First-principles data

Within r2SCAN+D3(BJ), C17H10N5O8Te4 (space group No. 2) is found to have a Voigt–Reuss–Hill shear modulus of 4.71 GPa, an E_VRH of 12.70 GPa and a Poisson's ratio (Hill) of 0.347. C1 S14 (space group No. 166) (pressure: 8 GPa) was studied in HSE06+D3, where its theoretical band gap equals 3.1 eV. Within optB88-vdW, C20H16Br4FeS8Se8 (space group No. 2) is found to have a mean density of states in a window of roughly ±0.4 eV centred on E_F of 0.124 states/eV per atom, a spin polarization near the Fermi level of -43.13 % and a largest local magnetic moment (spin contribution) of 3.568 μ_B. Within PET-OMat-S (machine-learned potential), Au2 Cu1 Sn1 (space group No. 225) (pressure: 4 GPa) (remark: without LO-TO splitting) is found to have an ω_max(Γ) of 127 1/cm. Co1 Mo1 Rh2 (space group No. 63) was studied in r²SCAN (remark: doubtful), where its net magnetic moment μ equals 0.4 μB per atom. Cs2TiF2I4 (space group C2/m) was studied in r²SCAN, where its hole eff. mass (directional harmonic avg.) equals 1.015 m_0 and its median optical transition energy equals 6.522 eV. Ba2BiAsO6 (space group R-3) (on the lattice of Ba2BiSbO6) was studied in r²SCAN (remark: doubtful), where its C13 equals 62.65 GPa, its C33 equals 165.0 GPa, its C44 equals 53.86 GPa, its Poisson's ratio (Hill) equals 0.273, its longitudinal sound speed in the polycrystalline material equals 4.821 km s⁻¹ and its speed of sound (shear waves, polycrystal) equals 2.695 km s⁻¹. Au1 Sb1 Sn1 (space group No. 216) was studied in r²SCAN, where its mean Fermi velocity ⟨v_F⟩ equals 6.584 10⁵ m/s, its Voigt–Reuss–Hill shear modulus equals 7.17 GPa, its E_VRH equals 20.84 GPa, its C11 equals 103.1 GPa, its C12 equals 60.23 GPa and its C44 equals 2.69 GPa. Al10 Cu1 Ir1 (space group No. 47) (strained +2.25% in shear between [010] and [001]) was studied in r²SCAN, where its mean density of states in a window of roughly ±0.4 eV centred on E_F equals 0.310 states/eV per atom, its strain energy per atom equals 1.098 meV atom⁻¹ and its shear stress τ equals 0.994 GPa. Within HSE, C4 Mo1 Ti2 V1 (space group No. 12) is found to have an atomic volume of 10 A^3/atom. Within GGA-PBEsol, Ge2 Ir2 U1 (space group No. 139) ((001) plane strained biaxially by +3%) (remark: not the ground state) is found to have a net magnetic moment μ of 0.5 μB per atom. carbon oxysulfide (space group No. 160) was studied in PBEsol+D3(BJ), where its atomic volume equals 20 A^3/atom. Within AK13, O6 Sc1 Y3 (space group No. 146) (ε = +1.6% along [0001], all other strain components zero) is found to have a theoretical band gap of 5.3 eV. Within r²SCAN, As1 La2 Te1 (space group No. 67) is found to have an atomic volume of 32 A^3/atom. Ba1 La2 O4 (space group No. 227) was studied in MACE-MPA-0 (machine-learned potential), where its lowest zone-centre optic mode frequency (negative when imaginary) equals 67.91 1/cm. Cr1 Ir3 (space group No. 63) was studied in SevenNet-l3i5 (machine-learned potential), where its heat of formation equals -0.2 eV atom⁻¹.